At the r2SCAN level, Nb7Ru6B8 (#175) shows a per-atom electron population of the occupied Nb(4d) states of 4.1, a Nb 4d-band center vs. E_F (occupied states) of -3.60 eV, a per-atom electron population of the occupied Ru(4d) states of 7.2, a Ru 4d-band center vs. E_F (occupied states) of -3.32 eV, a per-atom electron population of the occupied B(2p) states of 2.5 and a B 2p-band center vs. E_F (occupied states) of -4.83 eV.